Relaxed structures from a DFT study of the aqueous cleavage of the Ge-O bond of Ge(OH)F2-OSiH3 (a cluster model of SiGe's oxide) by HF with H3O⁺; 3 further explicit waters, its parts already together

They can include metastable forms and fragments. Learned potentials proposed many of the starting structures.

The reactants' complex (3 F, 1 Ge, 14 H, 6 O and 1 Si atoms, charge +1, singlet), relaxed in B3LYP-D4 in a continuum of water:
25
pbc="F F F"
O -0.741 1.679 0.297
Ge -1.994 0.544 0.719
F -2.502 -0.381 -0.681
F -3.444 1.384 1.184
O -1.607 -0.531 2.012
Si -0.411 -1.539 2.59
F 2.784 -0.159 -0.002
O 1.255 -0.501 -2.037
O -0.491 -2.27 -1.527
O 1.668 1.305 1.5
O -0.108 1.729 -2.289
H -0.563 1.749 -0.687
H 0.538 -1.86 1.501
H -1.083 -2.764 3.074
H 0.284 -0.855 3.701
H 1.862 -0.379 -1.244
H -0.238 -2.815 -0.764
H 0.754 0.366 -2.176
H 0.556 -1.235 -1.806
H -1.299 -1.801 -1.249
H 2.307 0.505 0.673
H 2.139 2.148 1.601
H 0.789 1.522 1.096
H 0.401 2.504 -2.582
H -0.855 1.655 -2.907

The products' complex (3 F, 1 Ge, 14 H, 6 O and 1 Si atoms, charge +1, singlet), relaxed in B3LYP-D4 in a continuum of water:
25
pbc="F F F"
O 1.032 -0.909 -0.127
Ge -0.142 -1.192 1.408
F 0.669 -2.776 1.637
F -1.262 -1.48 2.775
O 0.056 0.578 -1.96
Si 0.176 2.245 -1.923
F -0.793 0.44 1.069
O -2.323 -0.673 -1.84
O 2.492 1.607 1.687
O 1.167 -0.365 2.573
O -1.418 -2.035 0.182
H 0.672 -0.312 -0.882
H 1.433 2.542 -1.201
H 0.24 2.779 -3.304
H -0.99 2.825 -1.217
H -3.078 -0.1 -1.622
H -2.616 -1.224 -2.585
H 2.467 1.652 0.717
H -0.847 0.174 -2.047
H 2.119 2.452 1.988
H 1.7 0.441 2.196
H 1.805 -0.991 2.959
H 1.401 -1.719 -0.519
H -1.793 -1.492 -0.593
H -2.169 -2.467 0.628

An intermediate (3 F, 1 Ge, 14 H, 6 O and 1 Si atoms, charge +1, singlet), relaxed in B3LYP-D4 in a continuum of water:
25
pbc="F F F"
O 0.425 -0.072 -2.095
Ge -1.323 0.208 -1.154
F -2.006 -0.95 -2.363
F -1.627 1.618 -2.237
O -0.399 1.229 0.072
Si -0.48 2.89 0.213
F -2.903 0.361 -0.303
O -0.399 -1.423 2.497
O 2.402 -1.178 -0.681
O 1.445 0.082 1.386
O -0.889 -1.42 -0.105
H 0.329 -0.582 -2.918
H 0.23 3.557 -0.902
H -1.887 3.345 0.262
H 0.2 3.208 1.49
H -0.25 -2.306 2.876
H -0.993 -0.964 3.115
H 1.164 -0.505 -1.572
H 0.713 0.586 0.855
H 2.377 -2.149 -0.658
H 1.918 -0.471 0.682
H 0.92 -0.546 1.965
H 3.298 -0.942 -0.974
H -1.446 -2.18 -0.347
H -0.818 -1.395 0.896

An intermediate (3 F, 1 Ge, 14 H, 6 O and 1 Si atoms, charge +1, singlet), relaxed in B3LYP-D4 in a continuum of water:
25
pbc="F F F"
O 1.569 -0.786 1.103
Ge 0.136 -1.869 0.346
F -1.225 -2.765 -0.416
F -0.275 -2.384 2.013
O -1.075 -0.369 0.446
Si -2.684 -0.351 -0.125
F 1.294 -3.211 0.082
O 1.861 1.636 0.344
O -0.404 1.564 1.838
O 0.673 -1.187 -1.405
O 0.547 1.327 -2.022
H 1.735 0.175 0.77
H -3.488 -1.351 0.601
H -3.14 1.02 0.19
H -2.676 -0.587 -1.58
H 1.559 -0.765 2.077
H -0.781 0.474 1.057
H 1.518 1.695 -0.579
H 2.743 2.038 0.356
H -1.031 2.301 1.762
H 0.434 1.869 1.418
H 0.598 -0.199 -1.639
H 1.538 -1.511 -1.714
H 0.919 1.523 -2.898
H -0.346 1.713 -2.024

An intermediate (3 F, 1 Ge, 14 H, 6 O and 1 Si atoms, charge +1, singlet), relaxed in B3LYP-D4 in a continuum of water:
25
pbc="F F F"
O -0.646 -0.743 -1.831
Ge -1.804 -0.568 -0.413
F -2.878 -1.917 -0.927
F -2.809 0.703 -1.197
O -0.598 0.834 0.317
Si -0.66 1.504 1.89
F -2.672 -0.367 1.166
O 1.904 -1.438 0.882
O 1.81 -0.459 -1.547
O 1.116 2.076 -1.229
O -0.696 -1.931 0.579
H -0.922 -1.463 -2.42
H -1.922 2.246 2.07
H -0.507 0.408 2.861
H 0.501 2.418 1.923
H 2.118 -0.807 1.59
H 2.457 -2.219 1.048
H 1.822 0.537 -1.473
H 0.015 1.31 -0.335
H 1.992 -0.816 -0.621
H 1.622 2.763 -0.763
H 0.761 2.501 -2.028
H 0.783 -0.656 -1.706
H 0.28 -1.741 0.719
H -1.066 -2.176 1.445

An intermediate (3 F, 1 Ge, 14 H, 6 O and 1 Si atoms, charge +1, singlet), relaxed in B3LYP-D4 in a continuum of water:
25
pbc="F F F"
O 0.186 1.133 -1.802
Ge -1.344 0.219 -1.533
F -1.237 -0.581 -3.171
F -2.916 0.892 -1.991
O -1.295 -1.348 -0.672
Si -1.624 -2.876 -1.265
F -1.538 1.129 0.072
O -0.258 0.922 2.268
O 2.056 0.688 -0.086
O 0.764 -1.189 1.194
O 1.771 2.511 1.812
H 0.529 0.965 -2.696
H -2.908 -2.881 -2.001
H -0.529 -3.351 -2.141
H -1.715 -3.746 -0.07
H 0.169 0.022 2.072
H 0.492 1.6 2.206
H 1.697 -0.121 0.405
H -0.832 1.074 1.453
H 1.344 0.909 -0.791
H 1.091 -2.026 1.561
H 0.024 -1.398 0.576
H 2.052 1.44 0.584
H 2.467 2.595 2.486
H 1.557 3.418 1.533

An intermediate (3 F, 1 Ge, 14 H, 6 O and 1 Si atoms, charge +1, singlet), relaxed in B3LYP-D4 in a continuum of water:
25
pbc="F F F"
O 2.051 0.691 -0.051
Ge 1.598 -0.372 1.304
F 0.566 -1.784 1.046
F 3.077 -1.382 1.235
O -0.041 0.675 1.535
Si -0.481 1.678 2.851
F 1.932 0.098 2.973
O 0.325 1.117 -1.987
O -1.678 0.528 -0.401
O -1.304 -2.04 -1.072
O 0.269 -1.121 -3.128
H 2.921 0.448 -0.413
H 0.58 2.683 3.041
H -1.749 2.294 2.41
H -0.675 0.839 4.048
H -0.73 0.609 0.76
H 0.333 0.221 -2.539
H 1.036 1.012 -1.279
H -0.537 1.077 -1.47
H -1.771 -0.431 -0.647
H -2.567 0.898 -0.281
H -1.94 -2.771 -1.116
H -0.701 -2.249 -0.335
H -0.333 -1.589 -2.499
H -0.183 -1.128 -3.987
